First-principles data

Crystal	Symmetry	Case	Method	Remark	Result
CH₃OH* → CH₂OH* + H* on Al/Ru-terminated RuAl(110)	-	-	rev-vdW-DF2	this method missed its lab check	reaction barrier measured from the adsorbed reactant 0.65 eV; transition-state energy relative to the gas-phase reactant -0.04 eV
Sn atom inserted into amorphous In₂O₃	-	charge +4, mean over cells	PBEsol on r2SCAN geometries	not checked against measurements; a learned potential made the glass; a lower path may be missing	migration barrier over 10 Å from the lowest-energy site 3.26 eV
amorphous In-Ga mixed oxide with a molar In-to-Ga ratio of 2:1	-	O atom (bonded to 2 In and 1 Ga; 2.72 Å from the defect) at an O vacancy holding one H (charge -1; as H on metal; the missing O was bonded to 2 In and 2 Ga; nearest metals In at 1.9 Å, Ga at 1.9 Å, Ga at 2.1 Å, In at 2.6 Å and Ga at 3.5 Å)	r²SCAN	such values missed their lab check; a learned potential made the glass; metals trap two of the electrons, and in HSE06 such forms are almost never as stable as charge +1	¹⁷O quadrupolar coupling constant C_Q 5.49 MHz; EFG asymmetry parameter η 0.31
amorphous Ga-Zn mixed oxide with a molar Ga-to-Zn ratio of 5:1	-	O atom (bonded to 1 Ga and 3 Zn; 3.07 Å from the defect) at interstitial H (charge -1; as H on metal; nearest metals Zn at 1.6 Å, Ga at 1.7 Å, Ga at 3.0 Å, Ga at 3.1 Å and Ga at 3.6 Å)	r²SCAN	such values missed their lab check; a learned potential made the glass; usually not the lowest form at this charge	¹⁷O quadrupolar coupling constant C_Q -3.99 MHz; EFG asymmetry parameter η 0.70
amorphous In-Ga-Zn-O (In:Ga:Zn = 2:3:1)	-	In atom (bonded to 6 O; to 4 O without the defect; 2.61 Å from the defect) at interstitial H (charge +1; as a hydroxyl; nearest metals Ga at 2.5 Å, In at 2.6 Å, Zn at 2.7 Å, In at 2.8 Å and Ga at 2.8 Å)	LAK on r2SCAN geometries	such values missed their lab check, which had only other elements; a learned potential made the glass	quadrupole coupling constant C_Q of ¹¹⁵In -263 MHz
TiSi2	Fddd	dissolved Bi, rich limits set by the pure elements or spontaneous vacancies, ignoring other compounds	optB86b-vdW on r2SCAN geometries	the same calculation in r2SCAN missed its lab check	Ti-rich equilibrium activation enthalpy of diffusion via V_Si, with its most stable site as the zero of energy 2.12 eV; Si-rich equilibrium activation enthalpy of diffusion via V_Si, with its most stable site as the zero of energy 2.95 eV
Zn4SeS3	P-43m	Mo on Zn's site, an ordered alloy, with the pure elements as reservoirs	rev-vdW-DF2 with HSE06 band edges	not checked against measurements	formation energy (E_F = E_g/2) 3.44 eV; lowest-formation-energy charge state at midgap 1 e
Ta replacing Ti at the Si-terminated 3C-SiC(111)/C54 TiSi₂(001) coincidence interface	-	one solute atom per 0.59 nm², matched at 3:7 surface cells, rotated by 10.7°, SiC strained by 1.6% and 1%, with a the shortest axis and c the longest	r²SCAN	not checked against measurements; an idealized interface, with no sites tried inside the SiC	bulk-to-free-surface segregation energy of a substitutional solute, bulk TiSi₂ to TiSi₂ fracture surface (negative ⇒ segregation favoured) 0.17 eV
monoclinic HfO₂	P2₁/c	pair made of O-site F and Hf-site Sc (F_O–Sc_Hf), in its lowest form at each charge	HSEsol	the supercell may bias an open shell's anisotropy; not checked against measurements	lowest principal value of the defect elastic dipole, q = -1, Fermi energy at the valence-band maximum (expansion positive) -1.4 eV; middle principal elastic dipole moment at charge -1, Fermi level at VBM (sign convention: positive expands the crystal) 1.1 eV; highest elastic dipole principal value for the defect with charge -1, Fermi level at the top of the valence band (expansion positive) 8.5 eV
amorphous In-Zn mixed oxide with a molar In-to-Zn ratio of 1:1	-	In atom (bonded to 6 O; 2.59 Å from the defect) at an O vacancy holding two H (charge +2; as one H on metal and a hydroxyl; the missing O was bonded to 2 In and 2 Zn; nearest metals Zn at 1.9 Å, In at 2.1 Å, Zn at 2.6 Å, In at 3.0 Å and In at 3.6 Å)	r²SCAN	not checked against measurements; a learned potential made the glass; without the cell's charged background, about 0.2 eV higher per unit of positive charge; with the core hole its sign may differ	initial-state contribution to the In 1s binding energy shift from the average over In atoms in the defect-free film 0.22 eV; In 1s BE shift (initial state only, same atom, defective minus pristine) -0.28 eV
Si(100)-(2×1), with one H on each dimer atom	-	etch step (*Si)2(*SiH)Si• + BCl3(g) → (*Si)2(*SiH)SiCl + BCl2(g) (the dangling bond taking Cl from BCl3), 1.18 nm² cell	HSE06-D3(BJ)//r2SCAN+rVV10	not checked against measurements	reactant adsorption energy (negative if bound) -0.59 eV; energy of reaction for infinitely separated reactants and products 0.85 eV; reaction energy from separated reactants to adsorbed products 0.57 eV; desorption energy of the gas-phase product 0.27 eV
C1 W2	P-31m	diffusion of interstitial Li	r²SCAN	-	Q_Bader(Li), lowest-energy state 0.76 e; magnetic moment of the lithium atom in the minimum-energy configuration 0 μB; relaxation volume Ω_rel of the lowest-energy state 6.6 Å3; shortest Li–C interatomic distance in the most stable configuration 2.16 Å; shortest Li–W interatomic distance in the most stable configuration 2.37 Å